Within r²SCAN+U, rhombohedral YTiO$_{3}$ (R$\bar{3}$, #148) is found to have a heat of formation of -3.49 eV per atom.